DFT results

Within r2SCAN+rVV10, In4Al3N7 (P3) is found to have a formation energy of -0.78 eV/atom. YHf2WRe5 (C2221, #20) was studied in DFT (r2SCAN), where its magnetic moment equals 0.00 μB/atom.